{"formula": "Na3La3S3Te2Se", "sg": "Cm", "xc": "DFT-PBEsol", "static dielectric constant ε_0": 15}
{"formula": "MgCdSnS3", "sg": "P3m1", "case": "-0.5% biaxial strain in the (11-20) plane", "xc": "DFT-PBEsol", "volume [Å3/atom]": 20}
{"formula": "hexagonal LiO", "sg": "P6_3/mmc", "case": "(11-20) in-plane biaxial strain of +1%", "xc": "HSE06+BSE", "binding energy of the first direct exciton [eV]": 2.559}
{"formula": "Zr4CN3", "sg": "R-3m", "xc": "r2SCAN+SOC", "density of electronic states g(E) within roughly 0.2 eV on either side of the Fermi level [states/eV per atom]": 0.296}
{"formula": "Y3Sc2AlN6", "sg": "P3m1", "xc": "DFT-PBEsol", "remark": "without LO-TO splitting", "maximum zone-center phonon frequency (no LO-TO splitting) [cm⁻¹]": 631}
{"formula": "ZnSiO3", "sg": "R-3c", "xc": "DFT-PBEsol", "electron band mass [m_0]": 0.31}
{"formula": "LiTaIrAl", "sg": "F-43m", "xc": "r2SCAN+D3(BJ)", "volume [Å3/atom]": 14}
{"formula": "ScPt2Si2", "sg": "C2/m", "xc": "DFT-r2SCAN", "volume [Å3/atom]": 16}
{"formula": "Cd2STe", "sg": "Pmn21", "xc": "DFT-HSE06", "theoretical smallest direct gap [eV]": 1.222}
{"formula": "MoGeO2", "sg": "R-3m", "xc": "DFT-PBEsol", "bulk modulus K [GPa]": 159}
{"formula": "Na2CrSnI6", "sg": "R3", "xc": "DFT (LDA)", "heat of formation [eV atom⁻¹]": -0.9}
{"formula": "Cd2HgSe3", "sg": "Cc", "xc": "PET-OMat-S+D3(BJ) (machine-learned potential)", "volume [Å3/atom]": 29}
{"formula": "BeCd4SSe4", "sg": "R3m", "xc": "r2SCAN+D4+SOC", "heat of formation [eV atom⁻¹]": -0.7}
{"formula": "Ti4C3", "sg": "Cmmm", "xc": "DFT-HSE06", "density of electronic states g(E) within roughly 0.2 eV on either side of the Fermi level [states/eV per atom]": 0.362}
{"formula": "SbRh3", "sg": "Pm-3m", "case": "+2.4% biaxial strain in the (001) plane", "xc": "HISS", "remark": "without LO-TO splitting", "maximum zone-center phonon frequency (no LO-TO splitting) [cm⁻¹]": 253}
{"formula": "ScPtNi2", "sg": "P4/mmm", "case": "at a pressure of 10 GPa", "xc": "HSE12", "remark": "without LO-TO splitting", "maximum zone-center phonon frequency (no LO-TO splitting) [cm⁻¹]": 292}
{"formula": "AlB3N4", "sg": "Pm", "case": "under uniaxial strain of -0.5% in the [001] direction", "xc": "GFN1-xTB (tight binding)", "total energy per atom referenced to zero strain [meV atom⁻¹]": 0.117, "uniaxial stress σ (positive in tension) [GPa]": -0.936}
{"formula": "RbK3Na4S4", "sg": "I4mm", "xc": "MACE-MPA-0 (machine-learned potential)", "volume [Å3/atom]": 27}
{"formula": "Mg3PCl3", "sg": "Pm-3m", "xc": "BEEF-vdW", "remark": "without LO-TO splitting", "maximum zone-center phonon frequency (no LO-TO splitting) [cm⁻¹]": 313}
{"formula": "Ga4Se3S", "sg": "Cm", "xc": "r2SCAN+D3(BJ)", "heat of formation [eV atom⁻¹]": -0.7}
{"formula": "4Hb-TaS2", "sg": "P63/mmc", "case": "-0.5% biaxial strain in the (0001) plane", "xc": "r2SCAN+D3(BJ)", "lowest optical-branch frequency at the BZ center (negative for an imaginary mode) [cm⁻¹]": 19.47}
{"formula": "Sr2ScAgF8", "sg": "I4/mmm", "xc": "DFT-r2SCAN", "lowest optical-branch frequency at the BZ center (negative for an imaginary mode) [cm⁻¹]": -61.44, "average electronic part of the relative permittivity": 2.463, "long-wavelength index of refraction (isotropic average)": 1.569, "linear birefringence (e-ray index minus o-ray index)": -0.018}
{"formula": "Mg3Ir2Ag", "sg": "P4/mmm", "xc": "DFT-HSE06", "volume [Å3/atom]": 16}
{"formula": "Cu4Zn2Sn2Se7S", "sg": "P1", "xc": "PET-MAD-S 1.6 (machine-learned potential)", "volume [Å3/atom]": 23}